DFT results

crystal & method & Φ$_{Bn}$ [eV] & Φ$_{Bp}$ [eV] \\
\hline
Si(111)–Nb$_{3}$Ge interface & r2SCAN with HSE06 band edges & 0.436 & 0.683 \\